Simulation summary

single Pd adatom on 1 ML pseudomorphic Pd/Ru(0001)
functional: r2SCAN+rVV10
remark: not checked against measurements; the added element's arrangement is assumed
hopping diffusion barrier in the easiest direction: 0.088 eV

Al adatom on Cu(100)
functional: RPBE
remark: the same calculation in r2SCAN+rVV10 missed its lab check on barriers
hopping diffusion barrier in the easiest direction: 0.481 eV
barrier for exchange with a surface atom: 0.579 eV

Au adatom on Ti(0001)
functional: RPBE
remark: the same calculation in r2SCAN+rVV10 missed its lab check on barriers
hopping diffusion barrier in the easiest direction: 0.097 eV

a single Ru adatom on one layer of pseudomorphic Ru on Mo(110)
functional: DFT (PBEsol)
remark: not checked against measurements; it may sink or react before it hops; probably depends on the cell's size; the added element's arrangement is assumed
hopping diffusion barrier in the easiest direction: 0.444 eV
hopping diffusion barrier in the second easiest direction: 0.584 eV
barrier for exchange with a surface atom: 0.096 eV